Calculated properties

| Formula | System | Method | Remark | Formation energy from 0.833 MgO (rock salt) + 0.167 BeO (wurtzite) [meV per formula unit] |
|---|---|---|---|---|
| a (001) superlattice of rock-salt MgO and BeO | 5 and 1 cation planes in turn, stress-free | DFT-PBEsol | not checked against measurements | 192.3 |